First-principles data

[r²SCAN] SrBe6ON4 (space group C2/c, no. 15): distance between the nearest beryllium and oxygen atoms = 1.56 angstrom, distance between the nearest beryllium and nitrogen atoms = 1.66 angstrom, distance between the nearest strontium and oxygen atoms = 2.61 angstrom
[r2SCAN+rVV10] CrPS4 (space group P-1, no. 2): elastic shear modulus = 12.4 GPa, E = 30.8 GPa, Poisson ratio = 0.25, density = 2.68 g/cm^3, inverse volume compressibility = 15.1 GPa, universal elastic anisotropy (AU) = 5.1; vs experiment: CrPS4 (C2): density 2.88 g/cm³ (directly measured density)
[r2SCAN+rVV10] C2H7NO3S (space group P21/c, no. 14): principal component of the electric field gradient at the nitrogen site = 2.55 ×10²¹ V/m², ηQ(N) = 0.24, unsigned quadrupole coupling constant (QCC) of N = 1.26 MHz, highest nuclear quadrupole resonance frequency of nitrogen = 1.02 MHz, principal component of the electric field gradient at the sulfur site = -1.48 ×10²¹ V/m², ηQ(S) = 0.68
[HSE06] LuBiTe3 (space group R3m): computed direct band gap = 1.42 eV, computed Eg^SOC = 0.08 eV, computed direct gap Eg,dir with spin-orbit coupling included = 0.08 eV
[r²SCAN] Ba3PdSn3 (space group C2/m, no. 12): volume = 35.1 Å³ per atom
[r²SCAN] BaPd (space group Pnma): (ρλ)_max (worst transport axis) = 162 ×10⁻¹⁶ Ω m²
[r²SCAN] Co2Ir3Pt2 (space group Cmmm, no. 65): largest sphere-integrated spin magnetic moment = 2.13 Bohr magnetons
[r²SCAN] CaTi2Rh2 (space group I4/mmm, no. 139): ⟨q_Bader⟩(Ca) = 1.38 e, ⟨q_Bader⟩(Ti) = 1.25 e, ⟨q_Bader⟩(Rh) = -1.94 e